First-principles data

Calculations on vacancy-trapped carbon in cubic Pd (Fm-3m) with PBEsol on rescaled r²SCAN geometries (remark: not checked against measurements; run without spin, though r2SCAN would give the crystal moments; a site further from the vacancy may bind it more) yield a log10 of the vacancies per host atom needed to trap half of the C (100 °C) of -0.9, a log10 of the vacancies per host atom needed to trap half of the C (400 °C) of -0.8 and a log10 of the vacancies per host atom needed to trap half of the C (800 °C) of -0.8.
Calculations on carbon trapped by the aluminum vacancy in cubic RuAl (Pm-3m) with RPBE on rescaled r²SCAN geometries (remark: not checked against measurements; the lone vacancy reconstructs, with one Ru atom moved from its own site to a site of Al) yield a log10 of the vacancies per host atom needed to trap half of the C (100 °C) of -14.7, a log10 of the vacancies per host atom needed to trap half of the C (400 °C) of -8.1 and a log10 of the vacancies per host atom needed to trap half of the C (800 °C) of -5.1.
Calculations on carbon trapped by the zirconium vacancy in cubic ZrN (Fm-3m) with r²SCAN+rVV10 on rescaled r²SCAN geometries (remark: not checked against measurements) yield a log10 of the vacancies per host atom needed to trap half of the C (100 °C) of -12.7, a log10 of the vacancies per host atom needed to trap half of the C (400 °C) of -7.0 and a log10 of the vacancies per host atom needed to trap half of the C (800 °C) of -4.4.